Calculated properties

compound  system  method  remark  nearest-neighbour Mo–Te distance, charge state 0 [Å]  distance of the Mo atom from the lattice site, charge 0 [Å]
α-arsenic tritelluride  Mo incorporated on the As sublattice, Wyckoff letter i, multiplicity 4, bonded to 6 Te, mean bond length 2.87 Å  DD-RSH-CAM  this charge state isn't settled  2.76  0.17